| Compound | Space group | System | Theory | Result |
|---|---|---|---|---|
| PdSiW | I4mm | - | DFT-PBE | formation energy 0.0 eV/atom |
| Sb4Se3Te3 | - | 2D form, +1.5% uniaxial strain along a shortest lattice vector | DFT-PBE | length of lattice vector a 4.256 Å; b 7.232 Å; average nearest-neighbor distance 2.915 Å; z_max − z_min of the atomic positions 7.241 Å; shortest Sb–X distance (X in the first shell) 2.803 Å; distance from Sb to its farthest first-shell neighbor 3.161 Å |